Calculated properties

When MoWSe6 in C2/m is calculated with PBEsol, the shear sound speed (polycrystalline) is 2.954 km/s and the elastic-constant Debye temperature T_D is 350.1 K.

We ran PBEsol+SOC on F2Fe2OSe2Sr2 in I4/mmm, No. 139 (at a pressure of 12 GPa) and found that its DOS near E_F (about ±0.2 eV) is 0.611 states/eV per atom, its max. atomic spin moment m_s is 2.943 μ_B and its largest absolute orbital contribution to an atom's magnetic moment is 0.029 μ_B.

We ran HSE06 on Al3Co4La in R-3m, No. 166 and found that its mean atomic volume is 14 A^3/atom.

We ran HSE06 on PTi3 in Pm-3n, No. 223 and found that its formation enthalpy is -0.6 eV/atom.

We ran rev-vdW-DF2 on Cl4LaSe4Th in C2, No. 5 and found that its mean atomic volume is 29 A^3/atom.

We ran MACE-MPA-0+D3(BJ) (machine-learned potential) on Ga2SeTe in R3m, No. 160 (remark: without LO-TO splitting) and found that its highest Γ-point phonon frequency is 264 cm-1.

We ran r2SCAN on MgN2Ti in R-3m, No. 166 (at a pressure of 3 GPa) and found that its calculated band gap is 0.6 eV.

We ran r2SCAN on CoRu7 in Fm-3m, No. 225 and found that its DOS near E_F (about ±0.2 eV) is 0.951 states/eV per atom, its polycrystalline shear modulus in the Voigt-Reuss-Hill approximation is 209.7 GPa, its VRH-averaged elastic modulus E is 517.7 GPa, its C11 is 526.7 GPa, its C12 is 223.8 GPa and its C44 is 260.8 GPa.

When AlVO4 in F-43m is calculated with LDA, the formation enthalpy is -2.8 eV/atom.

We ran r²SCAN+D3(BJ) on As5P3 in P3m1, No. 156 (uniaxial strain ∥ [11-20]: +3%, transverse dimensions constant) and found that its frequency of the lowest Γ-point optical mode (negative values denote imaginary frequencies) is 83.48 cm-1.

When CrPdPt2 in P4/mmm, No. 123 is calculated with MACE-MPA-0 (machine-learned potential), the polycrystalline shear modulus in the Voigt-Reuss-Hill approximation is 95.64 GPa, the VRH-averaged elastic modulus E is 250.1 GPa, the C11 is 312.8 GPa, the C12 is 176.8 GPa, the C13 is 167.9 GPa and the C33 is 299.5 GPa.

We ran GFN1-xTB (tight binding) on InGa5BAs7 in R3m and found that its C44 is 25.72 GPa, its Poisson's ratio from the Hill-averaged bulk and shear moduli is 0.324, its Vickers hardness H_V from an empirical formula is 3.940 GPa, its longitudinal wave velocity of the polycrystalline aggregate is 4.369 km/s, its shear sound speed (polycrystalline) is 2.229 km/s and its elastic-constant Debye temperature T_D is 263.1 K.